PBEsol run on half-Heusler TaFeSb finished: hole mass (harmonic mean over directions) = 0.927 m_e, shear modulus (Hill average) = 95.72 GPa, Young's modulus (Hill average) = 246.4 GPa, elastic constant C11 = 356.9 GPa, elastic constant C12 = 111.0 GPa
r2SCAN run on AgMg2GaS4 (Pmn2_1) (remark: doubtful) finished: hole mass (harmonic mean over directions) = 1.733 m_e